Computed values

first transition state in the aqueous cleavage of the Si-N bond of SiH(NH2)2-NHSiH3 (a cluster model of hydrogen-rich nitride or polysilazane) by water (helped by H3PO4), 3 further explicit waters, etchant at 1 mol/L, associative path; at this point: Si-O forms
functional: ωB97M-V/SMD//B3LYP-D4
Si-N Wiberg bond order (bond to the leaving group): 0.82
intrinsic atomic orbital charge on the central Si: 1.49 e
intrinsic atomic orbital charge on the leaving N: -1.18 e
Si-O Wiberg bond order (forming bond): 0.16

bare Cu(111) surface, bis(ethylcyclopentadienyl)ruthenium adsorbed on a full inhibitor layer of benzotriazole (bound by benzotriazole → C6H4N3* + ½ H2; 4.7 per nm²), in-plane cell area 1.48 nm², pressure of the gas 10 Pa
functional: transition-state theory on r2SCAN+rVV10
remark: not checked against measurements; with estimated vibrations
log10 of the equilibrium fractional coverage by the intact molecule, ignoring reactions (250 °C): -9.3

monoclinic HfO2, Ta-on-Hf substitution (TaHf), spin magnetic moments of 0 and 1 μB in charge states +1 and 0, respectively
functional: HISS
remark: such values missed their lab check
vertical emission energy if radiative (electron capture at charge +1): 0.55 eV
vertical photoionization energy (electron release from charge 0): 2.48 eV

low-density amorphous InGaZnO4 (5.53 g/cm³), O atom (neighbours Ga at 1.83 Å (which has 4 O), Zn at 1.91 Å (4 O), Zn at 1.97 Å (4 O); 2.53 Å from the defect) at an O vacancy (charge 0; the missing O was bonded to 2 In and 2 Zn; nearest metals In at 1.6 Å, In at 1.9 Å, Zn at 2.4 Å, Zn at 3.1 Å and Ga at 3.6 Å)
functional: HSE06 ΔSCF on r2SCAN geometries
remark: not checked against measurements; a learned potential made the glass
core-level O 1s binding-energy shift (relative to its element's mean in the defect-free film): -0.02 eV

product complex of the gas-phase ligand exchange Ir(acac)(CO)2 + SiH3N(CH3)2 → Ir(N(CH3)2)(CO)2 + SiH3OC(CH3)(CHC(CH3)(O)), singlet; acac: acetylacetonate
functional: ωB97X-D3(BJ)
Ir-O distance (bond that the reaction breaks): 2.14 Å
Ir-O Mayer bond order (bond that the reaction breaks): 0.25
Si-N distance (bond that the reaction breaks): 4.82 Å
Si-N Mayer bond order (bond that the reaction breaks): 0.00
Ir-N distance (bond that the reaction forms): 2.02 Å
Ir-N Mayer bond order (bond that the reaction forms): 0.67

bare Ru(0001) surface, bis(ethylcyclopentadienyl)ruthenium adsorbed on a full inhibitor layer of benzenethiol (bound by PhSH → C6H5* + S* + ½ H2; 1.9 per nm²), less one molecule per cell,, A = 1.57 nm² per cell
functional: transition-state theory on rev-vdW-DF2//r2SCAN+rVV10
remark: not checked against measurements; the inhibitors move aside, over an unknown barrier; with estimated vibrations
Arrhenius activation energy of molecular desorption (250 °C): 1.58 eV
log10 of the rate constant of molecular desorption in s⁻¹ (150 °C): -0.3
log10 of the rate constant of molecular desorption in s⁻¹ (250 °C): 3.3
log10 of the rate constant of molecular desorption in s⁻¹ (350 °C): 5.7

single Fe adatom on suspended graphene with a tetravacancy made by removing one C atom and its three neighbours, each of its 6 edge atoms terminated by one H
functional: RPBE on r2SCAN+rVV10 geometries
remark: the same calculation in r2SCAN+rVV10 missed its lab check
binding energy (at its deepest site, against the free atom, positive if bound): 1.38 eV
energy relative to the free atom (at the transition state for passing through): -0.45 eV
energy relative to an adatom on the pristine sheet (at its deepest site): -1.40 eV
energy relative to an adatom on the pristine sheet (at the transition state for passing through): -0.47 eV

amorphous In-Ga-Zn oxide (In:Ga:Zn = 2:1:3), In atom (bonded to 6 O; 3.00 Å from the defect) at interstitial H (charge +1; as a hydroxyl; nearest metals Zn at 2.5 Å, Zn at 2.5 Å, In at 2.7 Å, Zn at 2.7 Å and In at 3.0 Å)
functional: r²SCAN
remark: such values missed their lab check, which had only other elements; a learned potential made the glass
quadrupole coupling C_Q of ¹¹⁵In: 241 MHz
field-gradient asymmetry η: 0.86